{"formula": "α-cristobalite SiO2(101) with 4.9 single silanols per nm²", "case": "band of the O-H stretch of OH bonded to Hf (the 3rd highest in wavenumber of 3 such; one mode per cell) at the reacting site before the step Hf-O-H* + SiH3(NiPr2) → Hf-O-SiH3* + HNiPr2 (earlier: HfCl4 binds at O-H and loses Cl as HCl, then H2O replaces the grafted group's Cl with OH, releasing HCl (three times)), 1.6 nm² cell", "xc": "rev-vdW-DF2", "average length of the bonds undergoing the stretching vibration [Å]": 0.973}
{"formula": "hydroxylated monoclinic ZrO2(-111), with 4.5 bridging OH per nm²", "case": "etch step *Zr + *OH + HCl(g) + H2O(g) → *Zr-Cl + H2O(g) + H2O(g) (HCl turning OH into H2O, with H2O as the proton's relay), 1.33 nm² cell", "xc": "r2SCAN+rVV10", "reaction ZPE change, ΔZPE_rxn (separated products minus separated reactants) [eV]": 0.04}
{"formula": "a Si dangling bond (backed by three N) near the interface of Si3N4 on the polar faces of Al0.25Ga0.75N", "case": "1.0 Å into the amorphous Si3N4 from interface 2, the N face, (000-1), of Al0.25Ga0.75N against Si3N4, total charge 0, reaction: Si• + H2O → Si-OH + H", "xc": "HSE06 + transition-state theory with a kT/h prefactor", "remark": "one path at one site in one model; the released atom ends up bonded, not free; not checked against measurements", "log10 of the forward rate constant (s⁻¹) from the ZPE-corrected barrier at 125 °C": -0.3, "log10 of the forward rate constant (s⁻¹) from the ZPE-corrected barrier at 400 °C": 5.3, "zero-point-corrected log10 of the reverse reaction rate in s⁻¹ at 125 °C": 4.1, "zero-point-corrected log10 of the reverse reaction rate in s⁻¹ at 400 °C": 7.9}
{"formula": "clean (110)-oriented GaAs surface", "case": "Cl atom (in Cl3Hf; bonded to Hf; one of 3 alike) of the adsorbed product of the step HfCl4 → HfCl3* + Cl*, adsorbed at a surface density of 0.74 × 10¹⁴ per cm²", "xc": "r2SCAN ΔSCF on r2SCAN+rVV10 geometries", "remark": "its lab check passed, but had no case like this; the product may have lower forms", "binding energy E_b of the chlorine 2p3/2 level with respect to the vacuum level of the surface without adsorbates (calibrated to one measured line) [eV]": 204.78}
{"formula": "SiH adsorbed on Si-terminated NiSi2(111)", "xc": "rev-vdW-DF2", "adsorbate net charge from Bader charge analysis [e]": 0.03, "change in work function due to adsorption of one adsorbate per 1.15 nm² [eV]": -0.02, "highest harmonic wavenumber of the adsorbate [cm^-1]": 2026}
{"formula": "a-InGaZnO4 (cooling rate 270 K/ps)", "case": "O atom (bonded to 1 In, 1 Ga and 1 Zn; 3.10 Å from the defect) at interstitial H (charge +1; as a hydroxyl; nearest metals Zn at 2.5 Å, Zn at 2.5 Å, In at 2.7 Å, Ga at 3.0 Å and Ga at 3.0 Å)", "xc": "r2SCAN", "remark": "such values missed their lab check; a learned potential made the glass", "oxygen-17 quadrupolar coupling C_Q [MHz]": 6.14, "asymmetry parameter of the nuclear quadrupole interaction": 0.31}
{"formula": "monoclinic hafnium oxide", "case": "N_O, charge 0, spin 1/2, on the O site with 3 Hf at a mean 2.08 Å, about C1 symmetry, nucleus: O with 4 Hf at 2.14 to 2.26 Å, 2.95 Å from the atom with the most spin", "xc": "HSE06", "remark": "this charge is never the stable one", "p-projected spin magnetization within the atom's PAW sphere [electrons]": 0.011}
{"formula": "elementary step cyclo[CCCHCHCCCHCH]_ads → CHCHCCCHCHCC_ads at the Al/Ir-terminated IrAl(110) surface", "xc": "optB88-vdW//rev-vdW-DF2", "remark": "the same calculation in rev-vdW-DF2 missed its lab check", "activation barrier relative to the adsorbed reactant [eV]": 1.81}
{"formula": "Ru (ruthenium)", "sg": "P6_3/mmc", "case": "γ-line for a rigid shift of 1/3[1-100] on the (0001) plane, 2% biaxial compressive strain in the plane", "xc": "LDA on r2SCAN geometries", "remark": "not checked against measurements", "γ_us (normal relaxation only) [mJ/m²]": 1058, "generalized stacking fault energy (GSFE) at the end of the slip path, relaxed only normal to the fault plane [mJ/m²]": 615}
{"formula": "silicon–nitrogen bond rupture in a cluster model of polysilazane or hydrogen-rich nitride, SiH(NH2)2-NHSiH3, on reaction with the HF2⁻ anion in aqueous media", "case": "with 3 extra explicit water molecules and 1 M etchant, via an associative route", "xc": "ωB97M-V/SMD//B3LYP-D4", "remark": "this method missed its lab check", "relative Gibbs energy of intermediate 3 (adduct, 25 °C, separated reactants = 0) [kJ/mol]": 18.1, "ΔG‡ of TS4 (Si–N bond scission) measured from the separated reactants at 25 °C [kJ/mol]": 28.5, "Gibbs free energy change from the separated reactants to the product complex at 25 °C [kJ/mol]": -46.6}
{"formula": "sapphire (alumina)", "case": "P_i", "xc": "r2SCAN with HSE06 band edges", "remark": "a lower state may be missing; not converged with the cell's size; an unsure finite-size correction; the host's gap may be too narrow", "E(4+/5+) - E_VBM [eV]": 1.44, "E_CBM - E(4+/5+) [eV]": 6.67, "E(3+/4+) - E_VBM [eV]": 2.28, "E_CBM - E(3+/4+) [eV]": 5.83, "E(1+/3+) - E_VBM [eV]": 4.75, "E_CBM - E(1+/3+) [eV]": 3.36}
{"formula": "bcc Mo/fcc Ir heterointerface with Mo(110) ∥ Ir(111) as the contact planes", "case": "most stable of 3 small trial structures, stack order bottom-up, domain matching of 14:15 surface cells, strains within 1.1%, 11° in-plane rotation between close-packed directions, random site exchange of ~50% of atoms between the two interfacial planes", "xc": "PBEsol + Landauer transport", "remark": "the same calculation in r2SCAN missed its lab check on sharp joins of pure metals; the mixing is imposed, and needn't be stable", "ASR (area-specific resistance) [fΩ m²]": 1.12, "1 − T̄ for electrons incident from the lower Mo (T̄ = mean transmission probability) [%]": 53.9, "R̄ (incident from top Ir) [%]": 70.9, "area-normalised Landauer conductance, G/A [×10¹⁵ S/m²]": 0.5558}